Formula  System  Method  Remark  Result
amorphous phase of In-Ga-Zn-O with 2:1:1 cation stoichiometry  18 Zn atoms, melt-quench model no. 6, without defects  r²SCAN with semicore states  such values missed their lab check; a learned potential made the glass  absolute zinc-67 quadrupolar coupling C_Q averaged over all zinc atoms 25.5 MHz; average magnitude of C_Q(⁶⁷Zn) for the 13 Zn atoms bonded to 4 O 26.8 MHz; average magnitude of C_Q(⁶⁷Zn) for the 4 Zn atoms bonded to 5 O 13.8 MHz
amorphous phase of In-Ga-Zn-O with 1:1:4 cation stoichiometry  48 Zn atoms, melt-quench model no. 3, without defects  DFT (r2SCAN)  such values missed their lab check; a learned potential made the glass  absolute zinc-67 quadrupolar coupling C_Q averaged over all zinc atoms 18.3 MHz; average magnitude of C_Q(⁶⁷Zn) for the 40 Zn atoms bonded to 4 O 18.5 MHz; average magnitude of C_Q(⁶⁷Zn) for the 7 Zn atoms bonded to 5 O 17.4 MHz
In-Zn-O in the amorphous phase (In:Zn at. ratio 1:1)  36 Zn atoms, melt-quench model no. 2, without defects  HSE06 on r²SCAN geometries  such values missed their lab check; a learned potential made the glass  absolute zinc-67 quadrupolar coupling C_Q averaged over all zinc atoms 20.4 MHz; average magnitude of C_Q(⁶⁷Zn) for the 30 Zn atoms bonded to 4 O 21.0 MHz; average magnitude of C_Q(⁶⁷Zn) for the 6 Zn atoms bonded to 5 O 17.6 MHz
InGaZnO₄ with an amorphous structure  24 Zn atoms, melt-quench model no. 8, without defects  r²SCAN with semicore states  such values missed their lab check; a learned potential made the glass  absolute zinc-67 quadrupolar coupling C_Q averaged over all zinc atoms 25.0 MHz; average magnitude of C_Q(⁶⁷Zn) for the 19 Zn atoms bonded to 4 O 23.8 MHz; average magnitude of C_Q(⁶⁷Zn) for the 4 Zn atoms bonded to 5 O 22.6 MHz
amorphous Ga-Zn oxide (Ga:Zn = 1:2)  48 Zn atoms, defect-free, quenched sample 2  LAK on r²SCAN geometries  such values missed their lab check; a learned potential made the glass  absolute zinc-67 quadrupolar coupling C_Q averaged over all zinc atoms 22.3 MHz; average magnitude of C_Q(⁶⁷Zn) for the 43 Zn atoms bonded to 4 O 22.3 MHz; average magnitude of C_Q(⁶⁷Zn) for the 5 Zn atoms bonded to 5 O 22.1 MHz
amorphous In-Ga-Zn oxide (In:Ga:Zn = 10:1:1)  6 Zn atoms, defect-free, quenched sample 1  LAK on r²SCAN geometries  such values missed their lab check; a learned potential made the glass  absolute zinc-67 quadrupolar coupling C_Q averaged over all zinc atoms 26.5 MHz; average magnitude of C_Q(⁶⁷Zn) for the 4 Zn atoms bonded to 4 O 29.8 MHz
amorphous phase of In-Ga-Zn-O with 3:2:1 cation stoichiometry  12 Zn atoms, melt-quench model no. 2, without defects  DFT (r2SCAN)  such values missed their lab check; a learned potential made the glass  absolute zinc-67 quadrupolar coupling C_Q averaged over all zinc atoms 21.7 MHz; average magnitude of C_Q(⁶⁷Zn) for the 8 Zn atoms bonded to 4 O 22.3 MHz; average magnitude of C_Q(⁶⁷Zn) for the 4 Zn atoms bonded to 5 O 20.4 MHz
amorphous phase of In-Ga-Zn-O with 1:3:2 cation stoichiometry  24 Zn atoms, melt-quench model no. 1, without defects  r²SCAN with semicore states  such values missed their lab check; a learned potential made the glass  absolute zinc-67 quadrupolar coupling C_Q averaged over all zinc atoms 22.1 MHz; average magnitude of C_Q(⁶⁷Zn) for the 19 Zn atoms bonded to 4 O 22.9 MHz; average magnitude of C_Q(⁶⁷Zn) for the 5 Zn atoms bonded to 5 O 19.0 MHz
amorphous phase of In-Ga-Zn-O with 1:2:1 cation stoichiometry  18 Zn atoms, melt-quench model no. 2, without defects  LAK on r²SCAN geometries  such values missed their lab check; a learned potential made the glass  absolute zinc-67 quadrupolar coupling C_Q averaged over all zinc atoms 22.0 MHz; average magnitude of C_Q(⁶⁷Zn) for the 11 Zn atoms bonded to 4 O 20.3 MHz; average magnitude of C_Q(⁶⁷Zn) for the 7 Zn atoms bonded to 5 O 24.7 MHz
amorphous phase of In-Ga-Zn-O with 4:1:1 cation stoichiometry  12 Zn atoms, melt-quench model no. 1, without defects  r²SCAN with semicore states  such values missed their lab check; a learned potential made the glass  absolute zinc-67 quadrupolar coupling C_Q averaged over all zinc atoms 23.4 MHz; average magnitude of C_Q(⁶⁷Zn) for the 9 Zn atoms bonded to 4 O 23.8 MHz
amorphous In-Zn oxide (In:Zn = 2:1)  24 Zn atoms, defect-free, quenched sample 1  HSE06 on r²SCAN geometries  such values missed their lab check; a learned potential made the glass  absolute zinc-67 quadrupolar coupling C_Q averaged over all zinc atoms 20.9 MHz; average magnitude of C_Q(⁶⁷Zn) for the 18 Zn atoms bonded to 4 O 22.4 MHz; average magnitude of C_Q(⁶⁷Zn) for the 6 Zn atoms bonded to 5 O 16.6 MHz
In-Zn-O in the amorphous phase (In:Zn at. ratio 1:3)  54 Zn atoms, melt-quench model no. 4, without defects  LAK on r²SCAN geometries  such values missed their lab check; a learned potential made the glass  absolute zinc-67 quadrupolar coupling C_Q averaged over all zinc atoms 21.1 MHz; average magnitude of C_Q(⁶⁷Zn) for the 45 Zn atoms bonded to 4 O 21.1 MHz; average magnitude of C_Q(⁶⁷Zn) for the 8 Zn atoms bonded to 5 O 17.7 MHz
amorphous phase of In-Ga-Zn-O with 2:1:3 cation stoichiometry  36 Zn atoms, melt-quench model no. 2, without defects  LAK on r²SCAN geometries  such values missed their lab check; a learned potential made the glass  absolute zinc-67 quadrupolar coupling C_Q averaged over all zinc atoms 19.8 MHz; average magnitude of C_Q(⁶⁷Zn) for the 26 Zn atoms bonded to 4 O 19.9 MHz; average magnitude of C_Q(⁶⁷Zn) for the 9 Zn atoms bonded to 5 O 19.4 MHz